Computed values

Within HSE06+rVV10 on r2SCAN+rVV10 geometries, Na adatom on free-standing single-layer 1H-MoS2 with a 21.8° tilt boundary of 5- and 7-fold rings containing S-S bonds (remark: not checked against measurements) is found to have an out-of-plane migration barrier through the layer from the landing site of 3.41 eV.
Within r2SCAN+rVV10, individual Au atom on a free-standing 1H-MoTe2 membrane with a single-atom Mo vacancy (remark: not checked against measurements; a trap on the path costs more to leave; leaving the opening costs more) is found to have an out-of-plane migration barrier through the layer from the landing site of 0.55 eV.
Within RPBE on r2SCAN+rVV10 geometries, Al/1T-PtSe2 monolayer with one upper-face Se monovacancy (one Al atom, no substrate) (remark: not checked against measurements; may not be converged; leaving the opening costs more) is found to have an Eb(top→bottom) through the sheet, referenced to the landing site of 2.18 eV and a through-layer migration barrier for an atom landing on the lower face, relative to its landing site of 0.11 eV.
single Co atom on free-standing graphene with a six-atom vacancy (one ring removed) whose 6 edge atoms are each terminated by one H was studied in r2SCAN+rVV10 (remark: not checked against measurements; assumes that the spin changes freely), where its out-of-plane migration barrier through the layer from the landing site equals 1.01 eV.
Ru/1H-WSe2 free-standing monolayer with two adjacent top-face Se monovacancies (one Ru atom) was studied in RPBE on r2SCAN+rVV10 geometries (remark: not checked against measurements), where its Eb(top→bottom) through the sheet, referenced to the landing site equals 3.56 eV and its through-layer migration barrier for an atom landing on the lower face, relative to its landing site equals 0.91 eV.
individual Sn atom on a free-standing 1H-MoSe2 membrane with a single-atom Mo vacancy was studied in r2SCAN+rVV10 (remark: not checked against measurements; a trap on the path costs more to leave; leaving the opening costs more), where its out-of-plane migration barrier through the layer from the landing site equals 0.52 eV.
Within rev-vdW-DF2 on r2SCAN+rVV10 geometries, Cu adatom on freestanding h-BN monolayer with a B vacancy, biaxially stretched by 6% (remark: not checked against measurements; leaving the opening costs more) is found to have an out-of-plane migration barrier through the layer from the landing site of 0.17 eV.
Within HSE06+rVV10 on r2SCAN+rVV10 geometries, one tantalum atom on an unsupported InSe monolayer with one selenium vacancy on the upper side (remark: not checked against measurements; may not be converged; a trap on the path costs more to leave; from below, a trap on the path costs more to leave) is found to have an Eb(top→bottom) through the sheet, referenced to the landing site of 0.39 eV and a through-layer migration barrier for an atom landing on the lower face, relative to its landing site of 0.36 eV.
one Zr atom on free-standing graphene with a four-atom hole (one C and its three neighbours) whose 6 rim atoms each carry one H was studied in HSE06+rVV10 on r2SCAN+rVV10 geometries (remark: not checked against measurements; assumes that the spin changes freely; leaving the opening costs more), where its out-of-plane migration barrier through the layer from the landing site equals 0.14 eV and its energy barrier for passing through the monolayer from its lowest-energy site equals 0.26 eV.
a single K atom on freestanding graphene with a double vacancy was studied in RPBE on r2SCAN+rVV10 geometries (remark: not checked against measurements), where its out-of-plane migration barrier through the layer from the landing site equals 7.44 eV.
one Ru atom on substrate-free monolayer 1H-TaS2 with an isolated O_S point defect in the top S sublayer was studied in r2SCAN+rVV10 on rev-vdW-DF2 geometries (remark: not checked against measurements; a trap on the path costs more to leave; from below, a trap on the path costs more to leave; noisy, as this method makes the sheet falsely magnetic), where its Eb(top→bottom) through the sheet, referenced to the landing site equals 2.08 eV and its through-layer migration barrier for an atom landing on the lower face, relative to its landing site equals 2.68 eV.
Within HSE06+rVV10 on r2SCAN+rVV10 geometries, a single Co adatom on free-standing monolayer h-BN containing a B monovacancy with its 3 edge atoms substituted by O (remark: not checked against measurements; assumes that the spin changes freely) is found to have an out-of-plane migration barrier through the layer from the landing site of 2.40 eV.
Within HSE06+rVV10 on r2SCAN+rVV10 geometries, Pb adatom on free-standing 1H-MoS2 monolayer with a MoS_3 vacancy cut from the upper face, one Mo removed with three of its S neighbours (remark: not checked against measurements; leaving the opening costs more) is found to have an Eb(top→bottom) through the sheet, referenced to the landing site of 1.41 eV and a through-layer migration barrier for an atom landing on the lower face, relative to its landing site of 1.56 eV.
single Cu atom on freestanding pristine monolayer 1T-TiS2 was studied in HSE06+rVV10 on r2SCAN+rVV10 geometries (remark: not checked against measurements), where its out-of-plane migration barrier through the layer from the landing site equals 1.85 eV.
In single atom + 21.8° 5/7 tilt GB (N-N bonds) in free-standing h-BN monolayer was studied in HSE06+rVV10 on r2SCAN+rVV10 geometries (remark: not checked against measurements; from below, a trap on the path costs more to leave), where its Eb(top→bottom) through the sheet, referenced to the landing site equals 4.06 eV and its through-layer migration barrier for an atom landing on the lower face, relative to its landing site equals 4.14 eV.
Within r2SCAN+rVV10, single W atom on a freestanding h-BN sheet, one layer thick, with a divacancy (remark: not checked against measurements; assumes that the spin changes freely; leaving the opening costs more) is found to have an out-of-plane migration barrier through the layer from the landing site of 1.02 eV.